Task: estimate the r2SCAN result for Mg$_4$Si (space group Pmmm, No. 47).
Answer: volume 22.1 Å3/atom

Q: What does a study of an altermagnet's splitting in HSE06 (with r²SCAN+U's k-mesh correction) give for Fe2O(AsO4) (space group C2/c) (remark: from a coarse k-mesh)?
A: The HSE06 mean altermagnetic band splitting is 0.140 eV.

Q: What does G0W0 from r²SCAN give for AlO(NO$_3$) (space group Pnma, No. 62)?
A: The smallest direct energy gap from single-shot GW with r²SCAN orbitals and eigenvalues is 7.33 eV and the minimum direct gap minus fundamental gap from G0W0 on top of r2SCAN is 0.21 eV.

Q: What does r2SCAN give for Li$_2$RuNbO$_6$ (space group P2/c, No. 13)?
A: The E$_f$ is -2.11 eV atom⁻¹.

Q: What does r2SCAN give for MnIr4Ga3 (space group R-3m)?
A: The volume is 13.9 Å3/atom.

Task: estimate the PBEsol result for Na$_2$MnN$_2$ (space group Ibam, No. 72).
Answer: site magnetic moment (max.) 0.72 Bohr magnetons, magnetic polarization J 0.00 T, magnitude of the spin polarisation P at the Fermi energy 0.00 % and magnetic energy difference ΔE = E$_{other}$ − E$_{FM}$ (lowest-energy other order) -20 meV per magnetic atom

Q: What does r²SCAN+U give for FeInGaAlO$_6$ (space group P3m1, No. 156)?
A: The volume is 10.7 Å3/atom.

Task: estimate the r²SCAN+rVV10 result for BiSbSe4 (space group P-1).
Answer: E$_f$ -0.29 eV atom⁻¹

Q: What does r²SCAN+rVV10 give for SrY$_2$Te$_4$ (space group Pnma, No. 62)?
A: The volume is 34.1 Å3/atom.

Task: estimate the r2SCAN result for Zn4CoMnGe3Te9 (space group Cm).
Answer: formation energy with respect to competing phases 76 meV atom⁻¹

Task: estimate the r²SCAN+U result for copper(II) metaborate (space group C2/c, No. 15).
Answer: shear modulus G 97 GPa and modulus of elasticity 252 GPa

Q: What does r²SCAN+rVV10 give for FeIn$_2$Se$_3$S (space group Pc, No. 7) (remark: the magnetic order is undecided)?
A: The magnetization M is 0.00 μ_B/atom.